Formula	Space group	Functional	Net moment [μB/atom]
V2Ni3Rh3	No. 47	DFT (r2SCAN)	0.07
CaMnO(BO3)	Pnma	r2SCAN+U	0.57